DFT results

Crystal	Space group	System	Functional	Remark	Ionization energy [eV]	measured
perovskite BaZrS$_{3}$	Pnma	(001) surface plane, d$_{slab}$ = 13.9 Å	DFT (PBE)	-	5.60	-
InBP$_{2}$	R3m	(11$\bar{2}$0) surface plane, d$_{slab}$ = 3.6 Å	DFT (r2SCAN)	-	5.53	-
orthorhombic PdS$_{2}$	Pbca	(010) surface plane, d$_{slab}$ = 8.4 Å	DFT (PBEsol)	-	4.99	-
Cu$_{2}$InAlSe$_{4}$	P$\bar{3}$m1	(11$\bar{2}$0) surface plane, d$_{slab}$ = 7.9 Å	DFT (PBE)	-	5.66	-
alpha-quartz SiO2	P3221	(0001) surface, 9.1 Å film	HSE06@PBE	-	9.74	SiO2 (amorphous): ionisation energy = 9.4 eV
zincblende HgSe	F$\bar{4}$3m	(110) surface plane, d$_{slab}$ = 11.1 Å	HSE06+D3(BJ)	-	5.82	HgSe (F-43m): ionisation energy = 5.8 eV (photoelectric threshold)
Ga$_{4}$AlSb$_{5}$	R3m	(11$\bar{2}$0) surface plane, d$_{slab}$ = 8.7 Å	DFT (PBEsol)	-	4.60	-
r-BN	R3m	sheet, 1 layer	r2SCAN+rVV10	-	6.05	-
Al$_{5}$GaN$_{6}$	-	(10$\bar{1}$0) surface slab, approximately 9 Å in thickness, {11-20}-oriented in the parent hexagonal frame, indium in place of the outermost aluminum	optB88-vdW	-	5.41	-
CuPt-ordered Ga$_{2}$PAs	-	(11$\bar{2}$0) surface plane, d$_{slab}$ = 8.0 Å	DFT-LDA	-	5.16	-
LaSi$_{2}$NbO$_{8}$	I$\bar{4}$m2	(100) surface plane, d$_{slab}$ = 10.4 Å	PBE0@PBE	-	8.50	-
1T-HfS2	P-3m1	sheet, 2 layers	DFT-LDA	-	6.50	-
CdPbI4	No. 10	two-dimensional (2D) nanosheet, 1 layer	MS2	-	6.28	-
clausthalite (PbSe)	-	(001) surface plane, d$_{slab}$ = 15.3 Å	HSE03	-	4.60	-
4H-SnS$_{2}$	P6$_{3}$mc	two-dimensional structure, 4L	DFT-LDA	doubtful	6.79	SnS2 (P-3m1): ionisation energy = 6.44 eV (single crystal, 300 K, slight surface contamination, possible band bending, XPS)
Cd$_{2}$MgS$_{3}$	P3m1	(11$\bar{2}$0) surface plane, d$_{slab}$ = 8.2 Å	TPSS	-	6.19	-